{"compound": "gaseous Mo(EtCp)H2", "system": "name: (ethylcyclopentadienyl)dihydridomolybdenum", "method": "G0W0@ωB97X-D3(BJ)//ωB97X-D3(BJ)", "remark": "not checked against measurements", "ionization energy of occupied level 19, counted from the highest, degenerate levels grouped [eV]": 17.3, "ionization energy of occupied level 20, counted from the highest, degenerate levels grouped [eV]": 18.2, "ionization energy of occupied level 21, counted from the highest, degenerate levels grouped [eV]": 18.6, "ionization energy of occupied level 22, counted from the highest, degenerate levels grouped [eV]": 20.7, "ionization energy of occupied level 23, counted from the highest, degenerate levels grouped [eV]": 22.9, "ionization energy of occupied level 24, counted from the highest, degenerate levels grouped [eV]": 25.0}
{"compound": "gaseous Ti(NMe2)3(SMe)", "system": "name: tris(dimethylamido)(methanethiolato)titanium", "method": "G0W0@ωB97X-D3(BJ)//ωB97X-D3(BJ)", "remark": "not checked against measurements", "ionization energy of occupied level 19, counted from the highest, degenerate levels grouped [eV]": 23.2, "ionization energy of occupied level 20, counted from the highest, degenerate levels grouped [eV]": 27.1}
{"compound": "gaseous Rh(CO)(PF3)", "system": "name: carbonyl(trifluorophosphine)rhodium", "method": "G0W0@ωB97X-D3(BJ)//ωB97X-D3(BJ)", "remark": "not checked against measurements", "ionization energy of occupied level 19, counted from the highest, degenerate levels grouped [eV]": 34.8, "ionization energy of occupied level 20, counted from the highest, degenerate levels grouped [eV]": 38.0, "ionization energy of occupied level 21, counted from the highest, degenerate levels grouped [eV]": 39.5}
{"compound": "gaseous Si(nPr)(OMe)2", "system": "name: dimethoxo(propyl)silicon", "method": "G0W0@ωB97X-D3(BJ)//ωB97X-D3(BJ)", "remark": "not checked against measurements", "ionization energy of occupied level 19, counted from the highest, degenerate levels grouped [eV]": 19.6, "ionization energy of occupied level 20, counted from the highest, degenerate levels grouped [eV]": 22.2, "ionization energy of occupied level 21, counted from the highest, degenerate levels grouped [eV]": 22.7, "ionization energy of occupied level 22, counted from the highest, degenerate levels grouped [eV]": 24.8, "ionization energy of occupied level 23, counted from the highest, degenerate levels grouped [eV]": 30.9, "ionization energy of occupied level 24, counted from the highest, degenerate levels grouped [eV]": 31.4}
{"compound": "gaseous Ir(Me-amd)(C2H4)2", "system": "name: (N,N'-dimethylacetamidinato)bis(ethylene)iridium", "method": "G0W0@ωB97X-D3(BJ)//ωB97X-D3(BJ)", "remark": "not checked against measurements", "ionization energy of occupied level 19, counted from the highest, degenerate levels grouped [eV]": 18.7, "ionization energy of occupied level 20, counted from the highest, degenerate levels grouped [eV]": 19.1, "ionization energy of occupied level 21, counted from the highest, degenerate levels grouped [eV]": 21.2, "ionization energy of occupied level 22, counted from the highest, degenerate levels grouped [eV]": 23.2, "ionization energy of occupied level 23, counted from the highest, degenerate levels grouped [eV]": 23.9, "ionization energy of occupied level 24, counted from the highest, degenerate levels grouped [eV]": 26.6}
{"compound": "gaseous Ru(CO)3(tBu-dad)", "system": "name: tricarbonyl(1,4-di-tert-butyl-1,4-diazabutadiene)ruthenium", "method": "G0W0@ωB97X-D3(BJ)//ωB97X-D3(BJ)", "remark": "not checked against measurements", "ionization energy of occupied level 19, counted from the highest, degenerate levels grouped [eV]": 15.3, "ionization energy of occupied level 20, counted from the highest, degenerate levels grouped [eV]": 15.6, "ionization energy of occupied level 21, counted from the highest, degenerate levels grouped [eV]": 16.0, "ionization energy of occupied level 22, counted from the highest, degenerate levels grouped [eV]": 16.2, "ionization energy of occupied level 23, counted from the highest, degenerate levels grouped [eV]": 17.0, "ionization energy of occupied level 24, counted from the highest, degenerate levels grouped [eV]": 17.0}
{"compound": "gaseous Cu(nacnac)(C2H4)", "system": "name: (N,N'-dimethyl-2,4-pentanediiminato)(ethylene)copper", "method": "G0W0@ωB97X-D3(BJ)//ωB97X-D3(BJ)", "remark": "not checked against measurements", "ionization energy of occupied level 19, counted from the highest, degenerate levels grouped [eV]": 14.9, "ionization energy of occupied level 20, counted from the highest, degenerate levels grouped [eV]": 15.0, "ionization energy of occupied level 21, counted from the highest, degenerate levels grouped [eV]": 15.5, "ionization energy of occupied level 22, counted from the highest, degenerate levels grouped [eV]": 15.9, "ionization energy of occupied level 23, counted from the highest, degenerate levels grouped [eV]": 16.2, "ionization energy of occupied level 24, counted from the highest, degenerate levels grouped [eV]": 16.7}
{"compound": "gaseous V(OMe)3", "system": "name: trimethoxovanadium", "method": "G0W0@ωB97X-D3(BJ)//ωB97X-D3(BJ)", "remark": "not checked against measurements", "ionization energy of occupied level 19, counted from the highest, degenerate levels grouped [eV]": 30.3}
{"compound": "gaseous MoCpCl(CO)3", "system": "name: tricarbonylchloro(cyclopentadienyl)molybdenum", "method": "G0W0@ωB97X-D3(BJ)//ωB97X-D3(BJ)", "remark": "not checked against measurements", "ionization energy of occupied level 19, counted from the highest, degenerate levels grouped [eV]": 19.0, "ionization energy of occupied level 20, counted from the highest, degenerate levels grouped [eV]": 19.1, "ionization energy of occupied level 21, counted from the highest, degenerate levels grouped [eV]": 22.9, "ionization energy of occupied level 22, counted from the highest, degenerate levels grouped [eV]": 23.4, "ionization energy of occupied level 23, counted from the highest, degenerate levels grouped [eV]": 23.5, "ionization energy of occupied level 24, counted from the highest, degenerate levels grouped [eV]": 27.9}
{"compound": "gaseous Sn(tBu)(NMe2)2", "system": "name: (tert-butyl)bis(dimethylamido)tin", "method": "G0W0@ωB97X-D3(BJ)//ωB97X-D3(BJ)", "remark": "not checked against measurements", "ionization energy of occupied level 19, counted from the highest, degenerate levels grouped [eV]": 16.5, "ionization energy of occupied level 20, counted from the highest, degenerate levels grouped [eV]": 17.9, "ionization energy of occupied level 21, counted from the highest, degenerate levels grouped [eV]": 19.7, "ionization energy of occupied level 22, counted from the highest, degenerate levels grouped [eV]": 20.0, "ionization energy of occupied level 23, counted from the highest, degenerate levels grouped [eV]": 22.3, "ionization energy of occupied level 24, counted from the highest, degenerate levels grouped [eV]": 22.6}
{"compound": "gaseous Hf(SiCl3)(NMe2)3", "system": "name: tris(dimethylamido)(trichlorosilyl)hafnium", "method": "G0W0@ωB97X-D3(BJ)//ωB97X-D3(BJ)", "remark": "not checked against measurements", "ionization energy of occupied level 19, counted from the highest, degenerate levels grouped [eV]": 23.1, "ionization energy of occupied level 20, counted from the highest, degenerate levels grouped [eV]": 24.3, "ionization energy of occupied level 21, counted from the highest, degenerate levels grouped [eV]": 25.3, "ionization energy of occupied level 22, counted from the highest, degenerate levels grouped [eV]": 27.4}
{"compound": "gaseous MoCl4(OiPr)", "system": "name: tetrachloro(isopropoxo)molybdenum", "method": "G0W0@ωB97X-D3(BJ)//ωB97X-D3(BJ)", "remark": "not checked against measurements", "ionization energy of occupied level 19, counted from the highest, degenerate levels grouped [eV]": 14.7, "ionization energy of occupied level 20, counted from the highest, degenerate levels grouped [eV]": 15.0, "ionization energy of occupied level 21, counted from the highest, degenerate levels grouped [eV]": 16.3, "ionization energy of occupied level 22, counted from the highest, degenerate levels grouped [eV]": 16.8, "ionization energy of occupied level 23, counted from the highest, degenerate levels grouped [eV]": 18.0, "ionization energy of occupied level 24, counted from the highest, degenerate levels grouped [eV]": 20.7}